Calculated properties

DFT (r2SCAN) predicts that intermetallic Y$_{8}$Pd$_{2}$Au (C2/m) has a shortest Y–Pd bond length of 2.75 Å and a shortest Y–Au bond length of 3.06 Å.
r²SCAN+U predicts that neodymium vanadium oxide (Nd$_{5}$V$_{2}$O$_{12}$) (P$\bar{1}$) has a total magnetic moment μ$_{tot}$ excluding 4f electrons of 0.00 μB per formula unit.